Calculated properties

binary-encounter-Bethe (BEB) theory on G0W0 levels//ωB97X-D3(BJ) gives gaseous ZrCpBr (name: bromo(cyclopentadienyl)zirconium) (remark: not checked against measurements) a peak electron-impact TICS of 22.2 Å² and an electron energy at the ionization cross section maximum of 64 eV.

binary-encounter-Bethe (BEB) theory on G0W0 levels//ωB97X-D3(BJ) gives gaseous WCl4 (name: tungsten tetrachloride) (remark: not checked against measurements) a peak electron-impact TICS of 18.6 Å² and an electron energy at the ionization cross section maximum of 68 eV.

binary-encounter-Bethe (BEB) theory on G0W0 levels//ωB97X-D3(BJ) predicts that gaseous ZnCl2(NH3) (name: amminedichlorozinc) (remark: this method missed its lab check) has a peak electron-impact TICS of 12.8 Å².

binary-encounter-Bethe (BEB) theory on G0W0 levels//ωB97X-D3(BJ) predicts that gaseous HfCp2Me (name: bis(cyclopentadienyl)(methyl)hafnium) (remark: not checked against measurements) has a peak electron-impact TICS of 33.8 Å² and an electron energy at the ionization cross section maximum of 68 eV.

binary-encounter-Bethe (BEB) theory on G0W0 levels//ωB97X-D3(BJ) predicts that gaseous TaF2Cl2 (name: dichlorodifluorotantalum) (remark: not checked against measurements) has a peak electron-impact TICS of 13.1 Å² and an electron energy at the ionization cross section maximum of 81 eV.

binary-encounter-Bethe (BEB) theory on Hartree-Fock orbitals with an ωB97M-V threshold gives gaseous V(NCO)4 (name: tetrakis(isocyanato)vanadium) (remark: not checked against measurements; its ionization threshold is unsure) a peak electron-impact TICS of 17.8 Å² and an electron energy at the ionization cross section maximum of 98 eV.

binary-encounter-Bethe (BEB) theory on G0W0 levels//ωB97X-D3(BJ) predicts that gaseous Ta(NtBu)(NH2) (name: amido(tert-butylimido)tantalum) (remark: not checked against measurements) has a peak electron-impact TICS of 23.6 Å² and an electron energy at the ionization cross section maximum of 68 eV.

binary-encounter-Bethe (BEB) theory on G0W0 levels//ωB97X-D3(BJ) predicts that gaseous TaO2(OH) (name: hydroxodioxotantalum) (remark: not checked against measurements) has a peak electron-impact TICS of 10.2 Å² and an electron energy at the ionization cross section maximum of 88 eV.

binary-encounter-Bethe (BEB) theory on Hartree-Fock orbitals with an ωB97M-V threshold gives gaseous W(CO)5(NMe3) (name: pentacarbonyl(trimethylamine)tungsten) (remark: not checked against measurements; its ionization threshold is unsure) a peak electron-impact TICS of 28.5 Å² and an electron energy at the ionization cross section maximum of 84 eV.

binary-encounter-Bethe (BEB) theory on G0W0 levels//ωB97X-D3(BJ) gives gaseous RuFCl (name: chlorofluororuthenium) (remark: not checked against measurements) a peak electron-impact TICS of 9.85 Å² and an electron energy at the ionization cross section maximum of 83 eV.

binary-encounter-Bethe (BEB) theory on G0W0 levels//ωB97X-D3(BJ) predicts that gaseous MoO(Me-amd) (name: (N,N'-dimethylacetamidinato)oxomolybdenum) (remark: not checked against measurements) has a peak electron-impact TICS of 22.9 Å² and an electron energy at the ionization cross section maximum of 76 eV.

binary-encounter-Bethe (BEB) theory on Hartree-Fock orbitals with an ωB97M-V threshold gives gaseous SiMe(NCO) (name: (isocyanato)(methyl)silicon) (remark: this method missed its lab check) a peak electron-impact TICS of 10.1 Å².

binary-encounter-Bethe (BEB) theory on G0W0 levels//ωB97X-D3(BJ) predicts that gaseous ZnCl(iPr-amd) (name: chloro(N,N'-diisopropylacetamidinato)zinc) (remark: this method missed its lab check) has a peak electron-impact TICS of 32.3 Å².

binary-encounter-Bethe (BEB) theory on Hartree-Fock orbitals with an ωB97M-V threshold gives gaseous ZnH(NEtMe) (name: (ethylmethylamido)hydridozinc) (remark: this method missed its lab check) a peak electron-impact TICS of 13.7 Å².

binary-encounter-Bethe (BEB) theory on Hartree-Fock orbitals with an ωB97M-V threshold gives gaseous Ga(tBu) (name: (tert-butyl)gallium) (remark: this method missed its lab check) a peak electron-impact TICS of 14.5 Å².

binary-encounter-Bethe (BEB) theory on G0W0 levels//ωB97X-D3(BJ) gives gaseous MoCl2(NMe2) (name: dichloro(dimethylamido)molybdenum) (remark: not checked against measurements) a peak electron-impact TICS of 21.0 Å² and an electron energy at the ionization cross section maximum of 70 eV.

binary-encounter-Bethe (BEB) theory on Hartree-Fock orbitals with an ωB97M-V threshold predicts that gaseous PMe2(NHMe) (name: dimethyl(methylamino)phosphine) (remark: this method missed its lab check) has a peak electron-impact TICS of 14.5 Å².

binary-encounter-Bethe (BEB) theory on G0W0 levels//ωB97X-D3(BJ) predicts that gaseous GeF4(NMe3) (name: tetrafluoro(trimethylamine)germanium) (remark: this method missed its lab check) has a peak electron-impact TICS of 17.5 Å².

binary-encounter-Bethe (BEB) theory on G0W0 levels//ωB97X-D3(BJ) gives gaseous Sc(SH)3 (name: tris(sulfanyl)scandium) (remark: not checked against measurements) a peak electron-impact TICS of 16.7 Å² and an electron energy at the ionization cross section maximum of 61 eV.

binary-encounter-Bethe (BEB) theory on G0W0 levels//ωB97X-D3(BJ) gives gaseous Ti(NMe2)3(OSiH3) (name: tris(dimethylamido)(siloxo)titanium) (remark: not checked against measurements) a peak electron-impact TICS of 36.4 Å² and an electron energy at the ionization cross section maximum of 74 eV.

binary-encounter-Bethe (BEB) theory on Hartree-Fock orbitals with an ωB97M-V threshold predicts that gaseous Sc(OAc)3 (name: tris(acetato)scandium) (remark: not checked against measurements) has a peak electron-impact TICS of 23.0 Å² and an electron energy at the ionization cross section maximum of 92 eV.

binary-encounter-Bethe (BEB) theory on G0W0 levels//ωB97X-D3(BJ) predicts that gaseous RuO3F (name: fluorotrioxoruthenium) (remark: not checked against measurements) has a peak electron-impact TICS of 9.87 Å² and an electron energy at the ionization cross section maximum of 103 eV.

binary-encounter-Bethe (BEB) theory on G0W0 levels//ωB97X-D3(BJ) gives gaseous SiH(OMe)2 (name: hydridodimethoxosilicon) (remark: this method missed its lab check) a peak electron-impact TICS of 13.0 Å².

binary-encounter-Bethe (BEB) theory on G0W0 levels//ωB97X-D3(BJ) predicts that gaseous AlCl2(hfac) (name: dichloro(hexafluoroacetylacetonato)aluminium) (remark: this method missed its lab check) has a peak electron-impact TICS of 25.6 Å².

binary-encounter-Bethe (BEB) theory on G0W0 levels//ωB97X-D3(BJ) gives gaseous GaMeF (name: fluoro(methyl)gallium) (remark: this method missed its lab check) a peak electron-impact TICS of 7.51 Å².

binary-encounter-Bethe (BEB) theory on G0W0 levels//ωB97X-D3(BJ) gives gaseous MnO (name: manganese monoxide) (remark: not checked against measurements) a peak electron-impact TICS of 6.19 Å² and an electron energy at the ionization cross section maximum of 89 eV.

binary-encounter-Bethe (BEB) theory on G0W0 levels//ωB97X-D3(BJ) predicts that gaseous LaBr (name: lanthanum monobromide) (remark: not checked against measurements; a ground state's spin is unsure; spin-contaminated) has a peak electron-impact TICS of 13.0 Å² and an electron energy at the ionization cross section maximum of 47 eV.

binary-encounter-Bethe (BEB) theory on Hartree-Fock orbitals with an ωB97M-V threshold gives gaseous GeH(NMe2) (name: (dimethylamido)hydridogermanium) (remark: this method missed its lab check) a peak electron-impact TICS of 11.8 Å².

binary-encounter-Bethe (BEB) theory on G0W0 levels//ωB97X-D3(BJ) predicts that gaseous GaMe2(dmae) (name: (2-dimethylaminoethoxo)dimethylgallium) (remark: this method missed its lab check) has a peak electron-impact TICS of 25.0 Å².

binary-encounter-Bethe (BEB) theory on Hartree-Fock orbitals with an ωB97M-V threshold gives gaseous GeH3Et (name: ethylgermane) (remark: this method missed its lab check) a peak electron-impact TICS of 10.1 Å².

binary-encounter-Bethe (BEB) theory on G0W0 levels//ωB97X-D3(BJ) gives gaseous SiMe(OMe)3 (name: trimethoxy(methyl)silane) (remark: this method missed its lab check) a peak electron-impact TICS of 20.2 Å².

binary-encounter-Bethe (BEB) theory on Hartree-Fock orbitals with an ωB97M-V threshold predicts that gaseous Pt(MeCp)Me2(NH2) (name: amidodimethyl(methylcyclopentadienyl)platinum) (remark: not checked against measurements) has a peak electron-impact TICS of 27.8 Å² and an electron energy at the ionization cross section maximum of 76 eV.